When ZnInSbTe (Pmn21) is calculated with r2SCAN+rVV10, the ρ is 5.68 g/cm^3, the E_compound − E_competing phases is 28 meV atom⁻¹ and the crystal binding energy relative to isolated atoms is 2.75 eV atom⁻¹.

We ran r2SCAN on LiY3SiS7 (P63) and found that its ρ is 3.64 g/cm^3 and its crystal binding energy relative to isolated atoms is 5.19 eV atom⁻¹.

When Zn2GaSbN4 (I-4) is calculated with PBEsol, the ρ is 6.34 g/cm^3.

When MgBeAlCl7 (R3) is calculated with r2SCAN+rVV10, the ρ is 1.79 g/cm^3, the E_compound − E_competing phases is 74 meV atom⁻¹ and the crystal binding energy relative to isolated atoms is 3.71 eV atom⁻¹.

When Ca2YOF5 (Imm2) is calculated with PBEsol, the ρ is 3.93 g/cm^3.

When Mn3As2 (Ibam) is calculated with r2SCAN+rVV10, the ρ is 5.13 g/cm^3, the E_compound − E_competing phases is 4 meV atom⁻¹ and the crystal binding energy relative to isolated atoms is 3.71 eV atom⁻¹.

When SrCO3 (R3m) is calculated with r2SCAN+rVV10, the ρ is 3.93 g/cm^3, the E_compound − E_competing phases is 34 meV atom⁻¹ and the crystal binding energy relative to isolated atoms is 6.12 eV atom⁻¹. Experiment gives SrCO3 (orthorhombic, Pnma) a density of 3.785 g/cm³.

We ran r2SCAN on AlNb2O2(PO4)3 (P1) and found that its ρ is 2.74 g/cm^3, its E_compound − E_competing phases is 57 meV atom⁻¹ and its crystal binding energy relative to isolated atoms is 6.01 eV atom⁻¹.

We ran r2SCAN+rVV10 on PdPtGe2Se2 (P21) and found that its ρ is 9.08 g/cm^3, its E_compound − E_competing phases is 1 meV atom⁻¹ and its crystal binding energy relative to isolated atoms is 4.55 eV atom⁻¹.

We ran r2SCAN on LiSbTe2 (R-3m) and found that its ρ is 5.56 g/cm^3, its E_compound − E_competing phases is 26 meV atom⁻¹ and its crystal binding energy relative to isolated atoms is 2.66 eV atom⁻¹.

When K4MgMoN4 (I222) is calculated with PBEsol, the ρ is 3.02 g/cm^3.

We ran r2SCAN on MgAl2 (I4/mmm) and found that its ρ is 2.42 g/cm^3, its E_compound − E_competing phases is 40 meV atom⁻¹, its crystal binding energy relative to isolated atoms is 2.94 eV atom⁻¹ and its DOS at the Fermi level is 0.39 per eV per atom.